Calculated properties

Q: What does r2SCAN meta-GGA give for C10H13Br2N (Fdd2)?
A: The r2SCAN gap without the coupling is 3.30 eV.

Q: What does r2SCAN meta-GGA give for ZrSnO4 (I41/a)?
A: The r2SCAN gap without the coupling is 3.95 eV.

Task: estimate the r2SCAN meta-GGA result for KLuMo2O8 (Pbcn).
Answer: r2SCAN gap without the coupling 3.89 eV

Q: What does r2SCAN meta-GGA give for CaBaB2O5 (P2_1/c)?
A: The r2SCAN gap without the coupling is 5.18 eV.

Q: What does r2SCAN meta-GGA give for NbTl2OF5 (I4mm)?
A: The r2SCAN gap without the coupling is 3.89 eV.

Q: What does r2SCAN meta-GGA give for Zr3PS3 (I4_132)?
A: The r2SCAN gap without the coupling is 0.12 eV.

Q: What does r2SCAN meta-GGA give for Ag2VO2(PO4) (silver vanadium phosphorus oxide) (C2/m)?
A: The r2SCAN gap without the coupling is 1.99 eV.

Q: What does r2SCAN meta-GGA give for rubidium lutetium oxide (RbLuO2) (P6_3/mmc)?
A: The r2SCAN gap without the coupling is 4.03 eV.

Q: What does r2SCAN meta-GGA give for BiAcOS2 (P4/nmm)?
A: The r2SCAN gap without the coupling is 1.11 eV.

Task: estimate the r2SCAN meta-GGA result for LiBaAs (P-6m2).
Answer: r2SCAN gap without the coupling 0.99 eV

Task: estimate the r2SCAN meta-GGA result for Na3ZnH5 (I4/mcm).
Answer: r2SCAN gap without the coupling 3.95 eV

Task: estimate the r2SCAN meta-GGA result for NaSr3Cl7 (Cmcm).
Answer: r2SCAN gap without the coupling 5.35 eV